Simulation summary

Calculations on orthorhombic ordered CsBaCl₁.₅Br₁.₅ (Pmm2, orthorhombic) (lattice parameters set to Cs₂Pb₂Cl₃Br₃ values) with DFT-r2SCAN yield a mean electron mass of 0.43 m_e.